With r2SCAN, we obtain for Pt₃Ru (space group Pm-3m) a decomposition energy (negative if stable) of 53 meV per atom and a DOS at the Fermi level of 0.96 per eV per atom.
With PBE, we obtain for tetragonal BCr₂ a density of 6.77 g/cm3, a decomposition energy (negative if stable) of -1 meV per atom, a cohesive energy of 5.21 eV/atom and a DOS at the Fermi level of 0.88 per eV per atom. Experiment gives BCr2 (I4/mcm) a density of 6.53 g/cm³ (CuAl2 type, theoretical (X-ray) density).